Within DFT-HSE06, a rhodium dopant on a hafnium site (RhHf) in baddeleyite-type hafnium dioxide (charge 0, spin 1/2, about C1 symmetry, nucleus: O with 3 Hf at 2.08 to 2.13 Å, 2.67 Å from the atom with the most spin) is found to have a p-orbital spin population in the atom's PAW sphere of 0.052 electrons.
Ca on Al's site next to N on O's site in alpha-Al2O3 [R-3c] (charge +1, spin 1/2, about C1 symmetry, nucleus: O with 4 Al at 1.82 to 2.02 Å, 2.71 Å from the atom with the most spin) was studied in DFT-HSE06 (remark: this charge is never the stable one), where its p-orbital spin population in the atom's PAW sphere equals 0.018 electrons.